Computed values

| Crystal | Symmetry | System | Method | Remark | Result |
|---|---|---|---|---|---|
| amorphous InGaZnO4 (cooled at 3 K/ps) | - | Zn atom (bonded to 5 O; 3.09 Å from the defect) at interstitial H (charge -1; as a hydroxyl; nearest metals Ga at 2.6 Å, Ga at 2.6 Å, Zn at 3.1 Å, Zn at 3.1 Å and Zn at 3.2 Å) | r2SCAN | not checked against measurements; a learned potential made the glass; metals trap two of the electrons, and in HSE06 such forms are almost never as stable as charge +1; includes a lasting rearrangement of the glass; without the cell's charged background, about 0.2 eV higher per unit of positive charge; with the core hole its sign may differ | Zn 1s XPS binding energy shift (initial-state approximation) referenced to the mean of all Zn sites in the defect-free film -0.02 eV; defect-induced initial-state shift in the Zn 1s binding energy of the same atom -0.02 eV |
| α-quartz silica | P3₂21, #154 | complex of a C-for-Si substitution and a vacancy on the O sublattice (CSi–VO), in its lowest form at each charge | DD-r2SCAN | depends on the cell's size; not checked against measurements | defect relaxation volume in charge state -1 at E_F = E_VBM -25.2 Å³; relaxation volume (charge state -1, electron reservoir at the CBM) -45.9 Å³ |